{"compound": "YGaAl2O6", "space_group": "R32", "method": "PBE", "remark": "doubtful: the cell and its end members may not have kept one structure", "energy of mixing from YAlO3 and GaAlO3 in the R-3c structure [meV/atom]": 65.40}